First-principles data

interstitial N at the (112)[1-10] symmetric tilt grain boundary in θ-CuAl2, one solute per 0.83 nm² of boundary area
functional: r²SCAN
remark: not checked against measurements; it's nearly two separate defects in one place; on the faces it's nearly two separate defects; the fracture surfaces are metastable; may depend strongly on the coverage
solute-induced change in the work of separation per solute atom in the Rice-Wang model, lowest-energy site on either fracture surface (negative = embrittling): 0.02 eV
change in the Griffith work of interfacial separation due to the solute (most stable site on either fracture surface): 0.00 J/m^2

transition state in the aqueous cleavage of the Ga-O bond of Ga(OH)2(H2O)-OZn(OH)(H2O)2 (a cluster model of an oxide of In, Ga, Zn or Sn, such as IGZO or ITO) by OH⁻, 3 further explicit waters, etchant at 1 mol/L, hydrolysis; at this point: Ga-O breaks
functional: B3LYP-D4/C-PCM
absolute value of the imaginary frequency: 84 cm-1

one additional Cl atom incorporated in an amorphous W4N matrix, averaged over structural models
functional: r²SCAN
remark: not checked against measurements; a most stable site has a host atom moved to another place, and a lower one may have been missed; a learned potential made the glass
zero-point vibrational correction to the heat of solution at the most favorable site, from Cl2 gas: 0.04 eV

*MoN(PF3)3 → *MoN(PF3)2 + *PF3 on β-Mo2N(001) (Mo/N-terminated)
functional: harmonic transition-state theory on r2SCAN+rVV10//rev-vdW-DF2
remark: the same calculation in rev-vdW-DF2 missed its lab check on barriers; the program warned about an electronic state
base-10 logarithm of the forward reaction rate constant in s⁻¹ at 200 °C: 4.8
base-10 logarithm of the forward reaction rate constant in s⁻¹ at 300 °C: 6.4
base-10 logarithm of the forward reaction rate constant in s⁻¹ at 400 °C: 7.5

amorphous Ga-Zn oxide (Ga:Zn = 1:2), H atom (neighbours Zn at 1.59 Å (which has 3 O), Zn at 1.65 Å (3 O); nearest O at 2.64 and 2.68 Å) at an O vacancy holding one H (charge -1; as H on metal; the missing O was bonded to 1 Ga and 3 Zn; nearest metals Ga at 1.7 Å, Zn at 1.9 Å, Zn at 2.1 Å, Zn at 2.3 Å and Ga at 3.5 Å)
functional: HSE06 on r2SCAN geometries
remark: such values missed their lab check, which had only other elements; a learned potential made the glass; metals trap two of the electrons, and in HSE06 such forms are almost never as stable as charge +1
²H NMR quadrupolar coupling parameter C_Q: 0.074 MHz
asymmetry parameter η of the electric field gradient tensor: 0.48

baddeleyite-type hafnium oxide, Sr-vacancy pair (SrHf–VO), O site, CN = 3 (Hf), d_avg = 2.08 Å, M = 1 μB (q = -1), 0 μB (q = -2)
functional: r²SCAN
remark: such barriers missed their lab check, and real ones can be far lower
classical thermal barrier for electron capture from the 1D configuration-coordinate model, starting charge state -1: 0.07 eV
Marcus barrier for conduction-band electron capture by the -1 charge state: 0.07 eV

amorphous indium gallium zinc oxide with an atomic ratio of In:Ga:Zn = 2:1:2, 91 O atoms, pristine, quenched model 6
functional: LAK on r2SCAN geometries
remark: such values missed their lab check; a learned potential made the glass
average absolute nuclear quadrupole coupling constant C_Q of ¹⁷O across all sites: 3.13 MHz
⟨abs(C_Q)⟩ of ¹⁷O over the 39 sites with 3 metal–O bonds each: 4.16 MHz
⟨abs(C_Q)⟩ of ¹⁷O over the 52 sites with 4 metal–O bonds each: 2.36 MHz

third intermediate in the aqueous cleavage of the Si-N bond of Si(NH2)2(OH)-N(SiH3)2 (a cluster model of silicon nitride) by HF with HCl, 3 further explicit waters, etchant at 1 mol/L, its parts already together, associative path; at this point: adduct
functional: B3LYP-D4/C-PCM
r(Si–N_leaving): 1.800 Å
internuclear separation R(Si–F) of the new bond: 1.701 Å
angle subtended at the central atom by the added group and the leaving group: 93 degrees

TiN (Fm-3m), dissolved Os, rich limits set by the pure elements or spontaneous vacancies, ignoring other compounds
functional: PBEsol on r2SCAN geometries
remark: not checked against measurements
activation energy for interstitial diffusion at equilibrium under Ti-rich conditions, referenced to the most stable site: 7.21 eV
activation energy for interstitial diffusion at equilibrium under N-rich conditions, referenced to the most stable site: 9.75 eV

Ni(111)/wz-ZnO(0001)/Ni(111) heterostructure under short-circuit conditions, monodomain ferroelectric 8 cation layers thick, fcc Ni constrained to its in-plane lattice, abrupt interfaces
functional: r2SCAN+rVV10
remark: not checked against measurements
mid-film ε⊥ (vs. bulk clamped to the film's in-plane lattice): 0.2 %
mean out-of-plane polar shift between the cation and anion sublattices in the bulk: 0.63 Å

InAlP2 (P-4m2, tetragonal), W incorporated on the In sublattice (WIn)
functional: DD-RSH-CAM
remark: spin-orbit coupling matters here, and is left out; less sure for a partly filled d or f shell
(+/0) CTL above the VBM: 1.38 eV
(+/0) CTL below the CBM: 1.00 eV
(0/-) CTL above the VBM: 2.04 eV
(0/-) CTL below the CBM: 0.33 eV

single Ir adatom on Ir(110)-(1×2), with missing rows
functional: transition-state theory on RPBE with r2SCAN+rVV10's prefactor
remark: the same calculation in r2SCAN+rVV10 missed its lab check on barriers; the prefactor is assumed, and may be tenfold off
per-path rate constant for hopping in the direction with the second-lowest barrier at 25 °C: 1e-09 s⁻¹
per-path rate constant for hopping in the direction with the second-lowest barrier at 100 °C: 1.8e-05 s⁻¹
per-path rate constant for hopping in the direction with the second-lowest barrier at 250 °C: 1.2 s⁻¹
per-path rate constant for hopping in the direction with the second-lowest barrier at 400 °C: 590 s⁻¹

HfO2(-111) (monoclinic, fluorinated surface, 18.3 F/nm²), reaction Hf* + 4 F* + DME(g) → Hf vacancy + HfF4(DME)(g) (DME = 1,2-dimethoxyethane) at a top Hf atom (originally bonded to 6 F; already out on the surface, 6.3 Å from its lattice site), rebuilt surface geometry, in-plane cell area 1.31 nm²
functional: HSE06-D3(BJ)//r2SCAN+rVV10
remark: not checked against measurements; the surface has many rebuilt forms, and lower ones may exist; the surface is metastable, as it has a lower form
energy change of the overall reaction per etched atom: 1.21 eV

amorphous indium gallium zinc oxide with an atomic ratio of In:Ga:Zn = 2:1:1, O atom (neighbours Ga at 1.79 Å (which has 4 O), Ga at 1.89 Å (5 O), In at 2.13 Å (6 O); 3.44 Å from the defect) at an O vacancy holding two H (charge 0; as two H on metals; the missing O was bonded to 1 In, 2 Ga and 1 Zn; nearest metals Ga at 1.7 Å, Zn at 1.8 Å, In at 2.2 Å, Ga at 3.1 Å and In at 3.7 Å)
functional: r²SCAN
remark: such values missed their lab check; a learned potential made the glass
¹⁷O quadrupole coupling constant (C_Q): 4.50 MHz
asymmetry parameter η of the electric field gradient tensor: 0.38

reaction SiH(SiH3)2-SiH3 + OH⁻ (Si-Si cleavage, aqueous, Si cluster model), 6 additional explicit H₂O, etchant at 1 mol L⁻¹, associative reaction path
functional: ωB97M-V/SMD//B3LYP-D4
remark: this method missed its lab check; the change with temperature is unreliable
overall free-energy barrier ΔG‡ (80 °C, largest climb from the reactants or any earlier minimum): 68.8 kJ mol⁻¹
base-10 logarithm of the per-bond Eyring rate in s⁻¹ at 80 °C and an etchant concentration of 1 mol L⁻¹: 2.7

dissociation of adsorbed Si3H8 into adsorbed SiH3SiH2SiH2 and H on Cl-covered, Si-terminated tetragonal WSi2(112) (8.0 Cl nm⁻²), lateral cell area: 1.24 nm²
functional: harmonic transition-state theory on optB88-vdW//rev-vdW-DF2
remark: the same calculation in rev-vdW-DF2 missed its lab check on clean surfaces' barriers; the surface itself rearranges; the layer rearranges into a lower form than its reference; the layer has a lower arrangement that the search missed; counts from the reactant's rearranged layer; the top may be too high, as its layer is in a higher form than the reactant's; may include a further rebuilding of the surface
base-10 logarithm of the forward reaction rate constant in s⁻¹ at 200 °C: 0.7
base-10 logarithm of the forward reaction rate constant in s⁻¹ at 300 °C: 2.4
base-10 logarithm of the forward reaction rate constant in s⁻¹ at 400 °C: 3.6